Computed values

MgLaLuSiO6 in R3, No. 146 was studied in r²SCAN+D3(BJ)-ATM, where its computed band gap equals 5.55 eV.
Within HSE06 hybrid DFT, Ag2Al2STeSe2 in C2, No. 5 is found to have a computed band gap of 2.32 eV.
Within rMS-RPBEl, Sc2N in P-3m1, No. 164 is found to have a computed band gap of 0.00 eV.
In the lab, CuGaTe2 (I-42d) shows a band gap of 1.24 eV (300 K, p-type). Within HSE06 hybrid DFT, chalcopyrite CuGaTe2 in I-42d is found to have a computed band gap of 1.32 eV.
Within HSE06+D3(BJ), ZrSn2S5Se in P3m1, No. 156 (biaxially strained by -1.6% in the (0001) plane) is found to have a computed band gap of 0.98 eV.
Cr5MoSi2 in P-4m2, No. 115 was studied in HSE12s+SOC, where its computed band gap equals 0.00 eV.
NiGe in P2_13, No. 198 (lattice parameters set to NiSi values) was studied in HSE12s, where its computed band gap equals 0.00 eV.
PbSn2ZnTe4 in C2/m, No. 12 (lattice parameters set to CdSn2ZnTe4 values) was studied in HSE06 hybrid DFT, where its computed band gap equals 0.00 eV.
Cu2ZnGeS3Te in Cm, No. 8 ([001], [010] shear strain component = +1.5%) was studied in DFT-LDA (remark: doubtful: the gap is so narrow that the bands may be crossed or inverted), where its computed band gap equals 0.10 eV.
MgGeTe2 in R-3m, No. 166 was studied in HSE06 hybrid DFT, where its computed band gap equals 0.61 eV.
Within HSEsol, Sn7Se2Te5 in C2/m, No. 12 ([100], [010] shear strain component = +4.5%) is found to have a computed band gap of 0.00 eV.
Within HISS, Sn2PbGeSe2Te2 in Pm (+1.6% biaxial strain in the (001) plane) is found to have a computed band gap of 0.82 eV.